Compound  Space group  Functional  Result
Co₄SiGe₃  R3, rhombohedral  PET-OMat-S (machine-learned potential)  Hill-averaged shear modulus G_H 79.77 GPa; E_Hill 205.8 GPa; second-order elastic constant C11 277.7 GPa; second-order elastic constant C12 112.8 GPa; second-order elastic constant C13 97.94 GPa; second-order elastic constant C33 294.7 GPa
Hg₂AsCl  R3m, rhombohedral  SevenNet-0 (machine-learned potential)  ΔE_f -0.25 eV per atom